α-cristobalite SiO2(101) with 4.9 single silanols per nm², C atom (in C6H15HfO3; bonded to 2 H, O and C; one of 3 alike) of the adsorbed product of the step O-H* + Hf(OEt)4 → O-Hf(OEt)3* + EtOH, coverage 0.61 per nm² by r²SCAN ΔSCF on r²SCAN+rVV10 geometries (remark: not checked against measurements; the product may have lower forms) => core-level C 1s binding-energy shift (relative to C bonded to 2 H, O and C in gaseous Hf(OEt)4) -0.08 eV, initial-state part of the C 1s shift (relative to C bonded to 2 H, O and C in gaseous Hf(OEt)4) 0.46 eV, final-state (screening) part of the C 1s shift (relative to C bonded to 2 H, O and C in gaseous Hf(OEt)4) -0.54 eV
hexagonal close-packed Ru, H_i center, lowest-energy state along the hop path by DFT-r2SCAN (remark: the same calculation in PBEsol missed its lab check) => lowest principal value of the elastic dipole (positive if it expands the crystal) 4.6 eV, middle principal value of the elastic dipole (positive if it expands the crystal) 4.6 eV, highest principal value of the elastic dipole (positive if it expands the crystal) 4.7 eV
wurtzite AlN alloyed with In at 16.7% of cation sites, where In-containing and In-free basal cation planes alternate, Al40In8N48 supercell, cell relaxed to zero stress, no domain walls by DFT-PBEsol (remark: not checked against measurements) => elastic constant C11 337 GPa, elastic constant C12 128 GPa, elastic constant C13 103 GPa, elastic constant C33 343 GPa, elastic constant C44 93 GPa
Cu3Al in Pmmn, no. 59, Cl atom occupying an Al lattice site, a < b setting by RPBE (remark: not checked against measurements) => formation energy relative to that of Cl's most stable site (extreme Cu-rich limit, where a native defect costs no energy) 0.00 eV, formation energy relative to that of Cl's most stable site (extreme Al-rich limit, where a native defect costs no energy) 0.23 eV, formation energy relative to that of Cl's most stable site (chemical potentials midway between their two extremes) 0.00 eV
amorphous Si3N4 with 4.3 NH2 and 4.3 NH per nm², reaction NH2* + Hthd → thd* + NH3 (Hthd = 2,2,6,6-tetramethyl-3,5-heptanedione (enol)), 2.33 nm² cell by r²SCAN+rVV10 (remark: one patch of a glass that a learned potential made; the slab has a lower form) => Bader charge of the reacting Si atom at the transition state 3.16 e, Bader charge of the reacting N atom at the transition state -1.50 e, Bader charge of the reacting H atom at the transition state 0.49 e
WC in P-6m2, no. 187, freestanding (11-20) thin film (t = 0.44 nm), 3-layer slab by DFT-r2SCAN (remark: not checked against measurements; magnetic here, unlike the bulk, perhaps spuriously) => excess energy over the bulk crystal (0 K) 1.209 eV/atom, excess energy per nominal surface area (0 K) 4.05 J/m²
clean (001) surface of silicon with 2×1 periodicity, reaction NH3(g) → NH2* + H* (dissociative adsorption) at neighbouring atoms of two dimers in one row (bare Ge and bare Ge), 2.36 nm² supercell by transition-state theory on RPBE//r²SCAN+rVV10 (remark: r2SCAN+rVV10 missed its lab check on barriers; a state with two lone dangling bonds may have a lower, spin-polarized form) => log10 of the rate of crossing the barrier in s⁻¹ (from the gas at 1 Torr, per free site, 400 °C) -1.9, log10 of the rate of crossing the barrier in s⁻¹ (from the gas at 1 Torr, per free site, 600 °C) -1.0, log10 of the rate of crossing the barrier in s⁻¹ (from the gas at 1 Torr, per free site, 800 °C) -0.3, log10 of the rate of crossing the barrier in s⁻¹ (from the gas at 1 Torr, per free site, 1000 °C) 0.1
cubic BAs, Ni_i center, uncharged defects at 1E20/cm3, 300 K, relaxation-time approx. by HSE06 (partly with r²SCAN force constants) + T-matrix and Boltzmann transport (remark: the same calculation in r2SCAN missed its lab check) => phonon frequency (below which 50% of the heat is carried) 5.0 THz, phonon mean free path (below which 50% of the heat is carried) 170 nm
single Pt-for-Ta substitution 1.3 Å under the terminating Al plane of Al3Ta(110) by rev-vdW-DF2 (remark: this method missed its lab check on pure metals) => substitution energy (Pt taken from solid Pt, Ta returned to solid Ta) -0.19 eV, segregation energy (from the like site 4.0 Å deep, negative if this site is favored) 0.10 eV
InGaZnO4 in P2/m, no. 10, Sn_Ga-N_O associate, Ga and Zn ordered in rows, charge +1, spin 1/2, on the O site with 2 Ga and 2 Zn at a mean 2.03 Å, about C1 symmetry, nucleus: O with 2 Ga at 1.88 to 2.23 Å and 2 Zn at 1.95 to 1.99 Å, 2.72 Å from the atom with the most spin by PBEsol on HSE06 geometries => isotropic ¹⁷O hyperfine coupling a -13.7 MHz, axial ¹⁷O hyperfine coupling b (A∥ = a + 2b) -10.3 MHz, quadrupole coupling eQVzz/h of ¹⁷O 3.09 MHz, net spin on the atom (in its Voronoi cell) 0.061 electrons
P at the coincidence-site interface formed by Rh(111) and wurtzite-type AlN(000-1) with N termination, one impurity atom per 0.75 nm², near-coincidence match of 4:3 surface cells, in-plane rotation 30°, misfit accommodated by straining AlN -0.1% and -0.1% by DFT-PBEsol (remark: the same calculation in r2SCAN missed its lab check; an idealized interface, with no sites tried inside the AlN; includes a transfer of charge that parted faces wouldn't have) => Rice-Wang change in the work of separation per solute atom (negative if embrittling) (solute on the AlN fracture surface) -2.11 eV
free-standing slab model of the anatase (I41/amd) TiO2 (001) surface containing 6 cation layers, under -2% biaxial strain, clean surfaces by HSE06 on r²SCAN+rVV10 geometries (remark: not checked against measurements; these methods wrongly put other TiO2 phases below rutile) => energy relative to the bulk rutile (P42/mnm) phase without strain 213.2 meV per cation, energy of the equally strained crystal that it was cut from relative to the bulk rutile (P42/mnm) phase without strain -77.6 meV per cation
clean C(100)-(2×1) surface of diamond, with symmetric dimers, after uptake of 1.0 O atoms/nm², 1.01 nm² supercell by RPBE//r²SCAN+rVV10 (remark: r2SCAN+rVV10 missed its lab check on level shifts; r2SCAN+rVV10's magnetism here may be an artefact) => shift of the vacuum level from the unmodified surface (against the potential deep in the slab) 0.10 eV
aqueous conversion of [Ti(SO4)2(H2O)4] (pentagonal bipyramidal, singlet, ligand bound by 3 sulfuryl O) to [Ti(SO4)2(H2O)4] (octahedral, singlet, ligand bound by 2 sulfuryl O), ligand, in any protonation state: sulfate by r²SCAN-D4/SMD//B3LYP-D4 with no outer waters (remark: not checked against measurements) => standard Gibbs energy change at 25 °C -1.9 kJ/mol
TiSi2 in Fddd, no. 70, Al_Ti center, axes labelled so that c > b > a by DFT-r2SCAN => relaxation volume (192-site supercell) 1.3 Å³, distance from the defect atom to the nearest Si atom 2.60 Å, Bader charge of the Al defect atom 1.82 e
solid In(C9H19N)(C3HF6O)3 (C9H19N has SMILES CC1(C)CCCC(C)(C)N1, C3HF6O has SMILES [O-]C(C(F)(F)F)C(F)(F)F), molecular crystal, sp. gr. P21/c, Z(primitive) = 4 by rev-vdW-DF2 (remark: this method missed its lab check on differences between like compounds; this functional's sublimation energies depend on the pseudopotentials) => static sublimation energy (no vibrations) 140.9 kJ/mol, sublimation enthalpy at 298 K 135.9 kJ/mol, energy to separate the crystal into unrelaxed molecules 149.8 kJ/mol, energy change of a free molecule on relaxing from its shape in the crystal -8.9 kJ/mol
Al-terminated D022 Al3Nb(101) with a flat, clean surface, cut with its top layer 0.88 Å above the next (Al) layer, termination variant 1, primitive surface cell by DFT-r2SCAN => relaxation of the top interlayer spacing (negative if it contracts) -14.2 %
pristine NiAl(110), intact adsorbed AlH3(NMe3), adsorbed at a surface density of 1.08 × 10¹⁴ per cm² by r²SCAN on r²SCAN+rVV10 geometries => work function with the adsorbate 3.01 eV
the aqueous cleavage of the Si-O bond of Si(OSiH3)F2-OSiH3 (a cluster model of SiO2) by water (helped by H2PO4⁻), 3 further explicit waters, etchant at 1 mol/L, associative path by ωB97M-V/SMD//B3LYP-D4 (remark: this method missed its lab check) => gas-phase electronic part of the Gibbs energy barrier at 25 °C -94.5 kJ/mol, continuum solvation part of the Gibbs energy barrier at 25 °C 69.6 kJ/mol, zero-point part of the Gibbs energy barrier at 25 °C 7.3 kJ/mol, thermal enthalpy part of the Gibbs energy barrier at 25 °C -0.7 kJ/mol, entropic (-TΔS) part of the Gibbs energy barrier at 25 °C 59.2 kJ/mol
borophosphosilicate glass (Si28B6P4O75, B:P:Si = 3:2:14), reaction P=O + H2O → P(OH)-OH of one molecule with one P=O bond, at one 1.45 Å bond picked as typical, with the attacked P bonded to O at 1.45, O at 1.57, O at 1.57 and O at 1.58 Å, and the double bond's O to P at 1.45 Å, the 1st of 2 such by r²SCAN+rVV10 (remark: this method missed its lab check on reaction energies; the glass is a bond-switching model) => reaction energy (from the free gas and the empty glass, negative if favourable) -0.07 eV
elementary step CCHCHCHC* → CHCHCHC* + C* over Rh(111) in the presence of 6.0 preadsorbed O* per nm², supercell area of 1.01 nm² by rev-vdW-DF2 => C-C distance in the transition state (breaking bond) 2.46 Å, magnitude of the transition state's imaginary frequency (rigid slab) 89 cm-1, net Bader charge on the adsorbate in the transition state -0.58 e, zero-point correction to the forward barrier -0.06 eV
substitutional Ge on the Ta site in amorphous Ta4N5, unweighted average over sites by RPBE on r²SCAN geometries (remark: not checked against measurements; a learned potential made the glass) => substitution energy (against bulk Ge and bulk Ta) 2.53 eV
adsorbate-free Si(100) with buckled Si-Si dimers in a p(2×2) arrangement, C atom (in C6H18N3Sn; bonded to 3 H and N; one of 6 alike) of reacted Sn(NMe2)4 (split into C6H18N3Sn (on Si) and C2H6N (on Si)), adsorbed at a surface density of 0.85 × 10¹⁴ per cm² by r²SCAN+rVV10 (remark: other products may be lower) => shortest bond length C-H 1.09 Å, longest bond length C-H 1.10 Å, bond length C-N 1.48 Å, height above the adsorbate-free surface's top heavy atom 1.4 Å
near-interface Ge dangling bond with three Ge back-bonds at GeO2/Ge(001), 0.9 Å into the Ge from interface 1, total charge 0, reaction: Ge• + H2 → Ge-H + H by HSE06 + transition-state theory with a kT/h prefactor (remark: one path at one site in one model; not checked against measurements) => log10 of the zero-point-corrected forward rate per second (at 125 °C) -3.9, log10 of the zero-point-corrected forward rate per second (at 400 °C) 3.2
adsorbed O atom on N(CH3)2-precovered Mo(110), N(CH3)2 precoverage 2.7 × 10¹⁴ cm⁻², supercell area of 1.12 nm² by r²SCAN+rVV10//rev-vdW-DF2 (remark: the same calculation in rev-vdW-DF2 missed its lab check on clean surfaces) => formation energy (against H2O(g) and H2(g)) -1.96 eV, change in adsorption energy from the clean surface (positive if weaker) -0.05 eV
adsorbed atomic O on an unpassivated amorphous Al2O3 surface, adsorbate surface density 0.90 × 10¹⁸ m⁻² by rev-vdW-DF2//r²SCAN+rVV10 (remark: not checked against measurements; one small patch, and a learned potential made the glass) => adsorption energy (negative if bound) -2.59 eV, adsorption energy (against half a free O2 molecule) 0.49 eV
Th at the coincidence interface of Ir(111) with Si-terminated 3C-SiC(111), substituting on the most open Ir site, one solute atom per 0.77 nm², matched at 4:3 surface cells, rotated by 30°, SiC strained by 1.9% and 1.9% by DFT-r2SCAN (remark: not checked against measurements; an idealized interface, with no sites tried inside the SiC) => segregation energy from a substitutional site in bulk Ir (negative if bound) -1.76 eV
amorphous In-Ga-Zn oxide (In:Ga:Zn = 4:1:1), Zn atom (bonded to 5 O; to 6 O without the defect; 3.84 Å from the defect) at an O vacancy holding one H (charge +1; as H on metal; the missing O was bonded to 4 In; nearest metals In at 2.0 Å, In at 2.3 Å, In at 2.6 Å, In at 2.6 Å and In at 3.5 Å) by LAK on r²SCAN geometries (remark: such values missed their lab check; a learned potential made the glass) => quadrupole coupling C_Q of ⁶⁷Zn 15.7 MHz
single Bi atom on S-deficient freestanding monolayer 1T-SnS2, with a closest pair of S atoms removed from the top and bottom surfaces, at the global energy minimum by r²SCAN+rVV10 => net spin moment 1 μB
bare MgO(100), surface Mg atom (bonded to 5 O, and to N of the adsorbate; 0.1 Å above the adsorbate-free surface's top heavy atom) beside intact adsorbed SiMe3(NMe2), coverage 0.71 per nm² by PBEsol ΔSCF on r²SCAN+rVV10 geometries (remark: its lab check passed, but had no case like this) => core-level Mg 2p3/2 binding-energy shift (relative to the substrate's own line) 0.49 eV
polar Pca2₁ phase of HfO2 with 6.25 cat.% Sn, (111) layer strained biaxially by 0%, random alloy modelled by a single Hf30Sn2O64 SQS, no domain walls, long axis as 1 and polarization direction as 3, fluorite taken as the nonpolar reference by DFT-r2SCAN (remark: not checked against measurements) => piezoelectric constant e33 -1.65 C/m², piezoelectric constant e31 -2.50 C/m², piezoelectric constant e32 -1.67 C/m², piezoelectric constant e15 -0.42 C/m², piezoelectric constant e24 0.52 C/m²
wurtzite-type ZnO with magnesium substituted on 50% of the cation sites, (0001) film, equibiaxial strain -2%, one SQS realization, cell contents Zn24Mg24O48 by r²SCAN+rVV10 (remark: this method missed its lab check) => optical permittivity perpendicular to c 3.39, optical permittivity along c 3.49